Calculated properties

Cu3ISn2N in R3m, on the lattice of Ni3ISn2N
functional: DFT (PBEsol)
mean distance to the closest neighbouring atom: 2.137 Å
avg. 1NN shell distance (Cu site): 1.911 Å

MgZnO2 in P-4m2, +4.5% shear strain between [100] and [001]
functional: DFT (PBE)
mean distance to the closest neighbouring atom: 1.986 Å
smallest first-neighbour distance of magnesium: 1.976 Å
largest Mg–ligand distance in the first coordination shell: 1.995 Å

In5As2Sb3 in R3m, on the lattice of In5P2Sb3
functional: DFT (PBEsol)
mean distance to the closest neighbouring atom: 2.685 Å
⟨dNN⟩ (As site, 4-fold coordination): 2.651 Å

Co3NiAl4 in R3, -1.5% uniaxial strain along [11-20], other dimensions held
functional: DFT (PBE)
mean distance to the closest neighbouring atom: 2.383 Å
smallest first-neighbour distance of cobalt: 2.368 Å
largest Co–ligand distance in the first coordination shell: 2.884 Å